DFT results

Q: What does ωB97X-D3(BJ) give for gaseous Hf(NH2)2 (name: diamidohafnium)?
A: The Hf–N interatomic distance (central atom to ligand) is 2.005 angstrom and the angle subtended at Hf by two N atoms is 132 °.

Task: estimate the rev-vdW-DF2 result for HCl/Mo$_{5}$Si$_{3}$(110) (Si-terminated) (remark: this method missed its lab check).
Answer: E$_{ad}$ (negative = bound) -0.24 eV

Task: estimate the r2SCAN+rVV10 result for Er-substituted GaN in the rocksalt structure (Er cation-site fraction 4.17%) (σ = 0, single SQS configuration, Ga$_{46}$Er$_{2}$N$_{48}$) (remark: not checked against measurements).
Answer: lattice constant a 4.244 angstrom

Task: estimate the HSE06 on r2SCAN geometries result for an O atom (of a hydroxyl; neighbours Ga at 1.91 Å (which has 4 O), Ga at 2.02 Å (4 O); H at 0.975 Å; 0.97 Å from the defect) at an O vacancy holding two H (charge +2; as one H on metal and a hydroxyl; the missing O was bonded to 3 Ga; nearest metals Ga at 1.6 Å, Ga at 2.0 Å, Ga at 2.7 Å, Ga at 3.4 Å and Ga at 3.4 Å) in amorphous Ga-Zn oxide (Ga:Zn = 2:1) (remark: such values missed their lab check; a learned potential made the glass; includes a lasting rearrangement of the glass).
Answer: ¹⁷O quadrupolar coupling constant C_Q -6.28 MHz and electric field gradient asymmetry parameter 0.61

Q: What does r2SCAN ΔSCF on HSE06 geometries give for a Hf atom (bonded to 6 O at 2.01 to 2.14 Å; 1.6 Å into the orthorhombic HfO2 from the interface) in a stack of (100)-oriented orthorhombic HfO$_{2}$ on amorphous Al$_{2}$O$_{3}$ (remark: atoms' shifts narrowly missed their lab check; one small model of the interface; the frozen core made Hf's shifts 21% too large in test molecules)?
A: The Hf 4f photoelectron peak shift in binding energy, zeroed at the mean line within the orthorhombic HfO$_{2}$ film is -0.29 eV.

Q: What does r²SCAN give for Ir on Al's site in α-Al2O3 in R-3c (net spin 1 μB at charge -1 and 2 μB at charge -2) (remark: one charge is never the lowest (negative U); the spin is unsure; such barriers missed their lab check, and real ones can be far lower)?
A: The classical thermal barrier for electron capture from the 1D configuration-coordinate model, starting charge state -1 is 0.12 eV.

Task: estimate the LAK on r2SCAN geometries result for an In atom (neighbours O at 2.07, 2.14, 2.15 and 2.22 Å; nearest metal Ga at 3.05 Å; 2.13 Å from the defect) with the most spin in its sphere at an O vacancy (charge +1; the missing O was bonded to 4 In; nearest metals In at 2.1 Å, In at 2.2 Å, In at 2.4 Å, In at 2.5 Å and Ga at 3.4 Å) in amorphous indium gallium oxide with an atomic In:Ga ratio of 2:1 (remark: a learned potential made the glass; it may ionize in a larger cell; this form is never the stable one in HSE06).
Answer: spin-up minus spin-down s-electron count in the atomic PAW sphere 0.052 electrons, p-projected spin density integrated over the atomic PAW sphere 0.036 electrons and net spin of d character in the atom's projector augmented-wave sphere 0.006 electrons

Task: estimate the r2SCAN+rVV10 result for rock salt GaN with Ca on 12.5% of the cation sites and Zr on 12.5% of the cation sites (stress-free, one quasi-random Ga36Ca6Zr6N48 cell).
Answer: V/N$_{cation}$ 22.14 Å3

Q: What does LAK on r2SCAN geometries give for an In atom (neighbours O at 2.00, 2.11, 2.17, 2.24 and 2.25 Å; nearest metal Ga at 3.09 Å; 2.81 Å from the defect) at interstitial H (charge +1; as a hydroxyl; nearest metals Zn at 2.4 Å, Ga at 2.5 Å, In at 2.8 Å, In at 2.9 Å and Zn at 2.9 Å) in InGaZnO$_{4}$ in the amorphous state (remark: such values missed their lab check, which had only other elements; a learned potential made the glass; includes a lasting rearrangement of the glass)?
A: The indium-115 quadrupolar coupling C_Q is -262 MHz and the electric field gradient asymmetry parameter is 0.72.

Task: estimate the optB88-vdW//r2SCAN+rVV10 result for (dimethylamino)trimethylsilane adsorbed on bare Cu(111) surface (A = 0.88 nm² per cell) (remark: not checked against measurements).
Answer: energy change on adsorption of the intact molecule (negative if bound) -0.81 eV

Task: estimate the ωB97M-V//ωB97X-D3(BJ) result for dissociative electron attachment to gas-phase CH$_{3}$CF$_{3}$ forming CH$_{3}$⁻ and CF$_{3}$ (parent molecule: 1,1,1-trifluoroethane) (remark: not checked against measurements).
Answer: thermodynamic energy threshold E$_{thr}$ at 0 K 4.38 eV

Q: What does HSE06-D3//r2SCAN+rVV10 give for AlMe2(OiPr) adsorbed on a free monolayer of MoS2 (molecular adsorbate, areal density 0.72 nm⁻²) (remark: not checked against measurements; counts from the monomer, though the vapour can be largely dimers)?
A: The energy of adsorption, negative when adsorption is favorable is -0.96 eV.

Task: estimate the a mean-field microkinetic model on r2SCAN+rVV10//rev-vdW-DF2 (worse than guessing on published processes) result for the Pt(CH$_{2}$CHCH$_{2}$)$_{2}$–purge–SiH$_{3}$N(CH$_{3}$)$_{2}$–purge sequence for thermal ALD of PtSi on the Si-terminated PtSi(011) substrate (lattice constants b < a < c) (doses: 10 Pa for 2 s then 100 Pa for 10 s, with 5 s purges) (remark: this model missed its lab check; growth from the precursor alone may be false; the model has no sink for the precursor's carbon, so any that stays limits growth; no sign that the precursor is stable; saturation is unsure, as dense layers rebuild the surface; near this end, may be a numerical spike).
Answer: upper edge of the ALD window within the scanned range of 50 to 400 °C 125 °C

Q: What does rev-vdW-DF2 give for a single Si adatom on bare GaN(10-10) (remark: the same calculation in r2SCAN+rVV10 missed its lab check on barriers; the adatom is metastable, as it's lower once it enters or rearranges the surface)?
A: The hopping diffusion barrier E$_{hop}$ along the lowest-barrier direction is 0.412 eV and the E$_{d}$ (hopping, second easiest direction) is 2.085 eV.

Q: What does ωB97M-V//ωB97X-D3(BJ) give for the gas-phase dissociation Nb(NtBu)Br2⁻ → NbBr2⁻ + NtBu (remark: not checked against measurements; a ground state's spin is unsure)?
A: The ΔE$_{diss}$(0 K) is 5.50 eV.

Q: What does HSE06 give for aluminum in an interstitial position (Al$_{i}$) in 4H-SiC (at the lowest point of the migration energy curve) (remark: not checked against measurements)?
A: The lowest principal value of the defect elastic dipole, q = +3, Fermi energy at the valence-band maximum (expansion positive) is 7.1 eV, the P$_{2}$ (principal elastic dipole components ordered P$_{1}$ ≤ P$_{2}$ ≤ P$_{3}$, positive = expansive), q = +3, E$_{F}$ = E$_{VBM}$ is 20.4 eV and the maximum eigenvalue of the elastic dipole tensor P$_{ij}$ for q = +3 and E$_{F}$ = E$_{VBM}$ (positive = expansive) is 20.4 eV.